BEEF-vdW predicts that orthorhombic YZrAg2 in No. 38 has a theoretical band gap of 0.00 eV.
PBEsol+DMFT predicts that rhombohedral Fe7Pd in No. 166 has a theoretical band gap of 0.00 eV.